Simulation summary

Task: estimate the PBE0-D3(BJ) result for gaseous OCHCHCO.
Answer: nearest-neighbor C-O distance 1.150 angstrom, upper end of the C-O bond length range 1.21 angstrom, shortest C–C bond 1.320 angstrom, longest C–C bond distance 1.46 angstrom, nearest-neighbor C-H distance 1.080 angstrom and upper end of the C-H bond length range 1.11 angstrom

Q: What does ωB97X-D3(BJ) give for gaseous CF3CH2OH⁻ (doublet, in loosely held pieces, anion of: 2,2,2-trifluoroethanol) (remark: the ion is at best metastable)?
A: The closest C-O distance is 1.365 angstrom, the closest O-H distance is 1.131 angstrom, the closest C-H distance is 1.102 angstrom, the internuclear separation R(C–C) is 1.516 angstrom and the closest C-F distance is 1.344 angstrom.